crystal & space group & system & functional & remark & ²⁷Al isotropic hyperfine coupling constant [MHz] & ²⁷Al dipolar hyperfine coupling b (A$_∥$ = a$_{iso}$ + 2b) [MHz] \\
\hline
wurtzite AlN & #186 & Al-site Mn (Mn$_\text{Al}$), charge -1, spin 5/2, about C3v symmetry, nucleus: Al with 4 N at 1.84 to 1.91 Å, 3.08 Å from the atom with the most spin, mean of 3 alike & DD-PBE0 on HSE06 geometries & the isotropic part lacks core polarization & 1.92 & 0.59 \\
theta-Al$_2$O$_3$ & #12 & Mg–H complex (Mg$_\text{Al}$–H$_\text{i}$), charge +1, spin 1/2, on the Al site with 6 O at a mean 1.93 Å, about C1 symmetry, nucleus: Al with 4 O at 1.73 to 1.83 Å, 1.83 Å from the atom with the most spin & HSE06 & HSE06, which gave the structure, may spread the hole too far; the isotropic part lacks core polarization & -22.1 & 1.29 \\